Simulation summary

## chalcopyrite AlCuSe2, (101)-oriented surface
DFT-r2SCAN results
surface energy per unit area: 0.48 J m⁻²

## CuMgSb [I-4c2, no. 120], (110)-oriented surface
DFT-r2SCAN results
surface energy per unit area: 0.63 J m⁻²